Ti$_3$Ir$_2$ZnGa$_2$Al [No. 38] by r2SCAN → density of electronic states g(E) within roughly 0.2 eV on either side of the Fermi level 0.716 states/eV per atom